{"formula": "MoPO5", "sg": "C2/c", "xc": "DFT (r2SCAN)", "formation enthalpy [eV/atom]": -2.26}
{"formula": "monoclinic Al1 Ba1 O6 Ti2", "sg": "Cm", "case": "+2% strain applied along the [001] axis", "xc": "DFT (r2SCAN)", "net spin moment [μB/atom]": 0.10}
{"formula": "orthorhombic Mo1 Nb1 Ni1 Pt1", "sg": "Pmmm", "xc": "PBEsol+DMFT", "largest paramagnetic-state d-shell local moment at long times [μB]": 0.186, "largest unscreened (instantaneous) d-shell local moment [μB]": 1.774, "mass enhancement factor": 1.227}
{"formula": "trigonal Sb4 Se7 Si1", "sg": "P-3m1", "case": "with the lattice vectors of SiSb4Te7", "xc": "r2SCAN+rVV10", "remark": "doubtful: the gap is so narrow that the bands may be crossed or inverted", "calculated minimum vertical band gap [eV]": 0.691}
{"formula": "monoclinic ditantalum pentoxide", "sg": "C2/m", "case": "[001]–[010] shear strain: +1.5%", "xc": "DFT (PBEsol)", "threshold energy for strong absorption (10 per micrometer) [eV]": 3.751, "optical reflectivity at a wavelength of 589 nm [%]": 12.98, "refractive index at 589 nm": 2.126, "optical constant k at λ = 589 nm": 0.000, "refractive index at 193 nm": 1.922, "optical constant k at λ = 193 nm": 1.259, "experiment": "unstrained Ta2O5 (phase not stated): refractive index = 2.24 (single crystal, at 514.5 nm)"}
{"formula": "tetragonal Ca1 N2 Sn1", "sg": "P4/nmm", "xc": "DFT (PBEsol)", "remark": "doubtful", "mean high-frequency relative permittivity": 7.041, "long-wavelength refractive index n_∞ averaged over polarisation directions": 2.654}
{"formula": "hexagonal As1 H1 In1 Rb1", "sg": "P63mc", "xc": "MACE-MPA-0+D3(BJ) (machine-learned potential)", "remark": "without LO-TO splitting", "ω_max(Γ) [cm^-1]": 1357}
{"formula": "VNbWRu3", "sg": "P4mm", "case": "-0.8% biaxial strain in the (001) plane", "xc": "PET-MAD-S 1.6 (machine-learned potential)", "mean atomic volume [Å3/atom]": 14.6}
{"formula": "Sc4In3N7", "sg": "I4/mmm", "case": "I4/mmm order with 19% unlike pairs", "xc": "hybrid DFT (HSE06)", "volumetric mass density [g/cm^3]": 6.218, "mean nearest-neighbour distance [Å]": 2.245, "length of lattice vector a [Å]": 3.222, "length of lattice vector c [Å]": 32.01}
{"formula": "triclinic B1 Ga2 In1 P4", "sg": "P1", "xc": "GFN1-xTB (tight binding)", "remark": "doubtful: this method may have relaxed the cell to another structure than the given one", "E − E(Amm2 ordering) [meV atom⁻¹]": -31.95}
{"formula": "Pt3S3Se2Te", "sg": "P3m1", "xc": "rev-vdW-DF2", "volumetric mass density [g/cm^3]": 8.991, "mean nearest-neighbour distance [Å]": 2.542, "length of lattice vector a [Å]": 3.617, "length of lattice vector c [Å]": 15.76, "average Pt-site bond length (first coordination sphere) [Å]": 2.536}
{"formula": "Ti8Sn", "sg": "I4/mmm", "xc": "DFT (PBEsol)", "formation enthalpy [eV/atom]": -0.14}